Simulation summary

Formula	Case	Theory	Remark	Thermodynamically stable charge state at EF = E_VBM of orthorhombic Hf0.5Zr0.5O2 [e]	Stable charge state (EF at CBM of orthorhombic Hf0.5Zr0.5O2) [e]
Si at the Hf site near the interface of orthorhombic Hf0.5Zr0.5O2(100) on a-SiO2	4.5 Å deep on the o-Hf0.5Zr0.5O2 side of interface 1, site bound to 7 O	TASK	one site in one model; shallow levels aren't counted	0.00	-2
O vacancy decorated with 2 H atoms in the interfacial region of orthorhombic Hf0.5Zr0.5O2(100) on amorphous Al2O3	at a depth of 0.0 Å in amorphous Al2O3 from interface 1	TASK	one site in one model; shallow levels aren't counted; the passivant doesn't stay bonded at the defect; a nearby site is lower; a lower state of another sort isn't counted; its depth differs with its charge	4	-2